Calculated properties

crystal & symmetry & case & functional & remark & result \\
\hline
Ba2SrTi3O9 & P4mm & +0.5% biaxial strain in the (100) plane & rigid-ion Morse (force field) & doubtful & energy relative to the unstrained cell 0.424 meV/atom; mean in-plane stress, positive in tension 1.073 GPa \\
TaNbC & P$\bar{3}$m1, No. 164 & +1.5% biaxial strain in the (11-20) plane & PET-OMat-S (machine-learned potential) & - & energy relative to the unstrained cell 9.061 meV/atom; mean in-plane stress, positive in tension 6.599 GPa \\
spinel ZnGa$_{2}$O$_{4}$ & - & +3.6% uniaxial strain along [111] & GFN1-xTB (tight binding) & - & energy relative to the unstrained cell 5.599 meV/atom; uniaxial stress, positive in tension 4.168 GPa \\
Pb$_{2}$ZrNbO$_{6}$ & P4/mmm, No. 123 & -2.25% uniaxial strain along [001] & PBE & doubtful & energy relative to the unstrained cell 6.052 meV/atom \\
CaMnO$_{2}$ & C2/m, No. 12 & -0.8% biaxial strain in the (001) plane & rigid-ion Morse (force field) & - & energy relative to the unstrained cell 1.029 meV/atom; mean in-plane stress, positive in tension -1.701 GPa \\
InGaAlP3 & P3m1 & +1% biaxial strain in the (0001) plane & PET-OMat-S (machine-learned potential) & - & energy relative to the unstrained cell 2.142 meV/atom; mean in-plane stress, positive in tension 1.490 GPa \\
BiInSe$_{3}$ & - & 2D form, +1.2% uniaxial strain in its plane, at right angles to a shortest lattice vector & SevenNet-0 (machine-learned potential) & - & energy relative to the unstrained cell 0.618 meV/atom; uniaxial stress, positive in tension 0.550 N/m \\
Mo$_{2}$S$_{3}$Se & P2$_{1}$/m, No. 11 & +2.4% biaxial strain in the (001) plane, other dimensions held & LDA & - & energy relative to the unstrained cell 17.66 meV/atom; mean in-plane stress, positive in tension 6.372 GPa \\
PbSnSeTe & P4/mmm, No. 123 & +1.5% biaxial strain in the (001) plane & MACE-MPA-0 (machine-learned potential) & - & energy relative to the unstrained cell 4.264 meV/atom; mean in-plane stress, positive in tension 1.379 GPa \\
Y2ScAlO6 & P-6m2 & +0.5% biaxial strain in the (0001) plane & PBEsol & - & energy relative to the unstrained cell 0.531 meV/atom; mean in-plane stress, positive in tension 1.282 GPa \\
SiO$_{2}$ & Ima2, No. 46 & -3.6% biaxial strain in the (001) plane & non-SCC DFTB (tight binding) & - & energy relative to the unstrained cell 17.09 meV/atom; mean in-plane stress, positive in tension -4.526 GPa \\
WMoO6 & P21/m & +2% biaxial strain in the (001) plane & PET-MAD-S 1.6 (machine-learned potential) & - & energy relative to the unstrained cell 8.099 meV/atom; mean in-plane stress, positive in tension 4.545 GPa \\
beta-Cr$_{2}$N & P$\bar{3}$1m, No. 162 & -0.75% biaxial strain in the (0001) plane & PET-OMAD-S (machine-learned potential) & - & energy relative to the unstrained cell 1.091 meV/atom; mean in-plane stress, positive in tension -2.593 GPa \\
SnSi$_{2}$CGe$_{2}$ & Imm2, No. 44 & +1.5% shear strain between [001] and [100] & SevenNet-l3i5 (machine-learned potential) & doubtful: it relaxed to a cell whose proportions differ from the given one's by over 8% & energy relative to the unstrained cell 0.498 meV/atom; shear stress 0.536 GPa \\
Co$_{4}$GeSi$_{3}$ & P2$_{1}$, No. 4 & +2.25% shear strain between [100] and [010] & GFN1-xTB (tight binding) & - & energy relative to the unstrained cell 1.226 meV/atom; shear stress 1.479 GPa \\
argutite (GeO$_{2}$) & - & +1% biaxial strain in the (100) plane & revPBE+D3(BJ) & - & energy relative to the unstrained cell 2.111 meV/atom; mean in-plane stress, positive in tension 3.640 GPa \\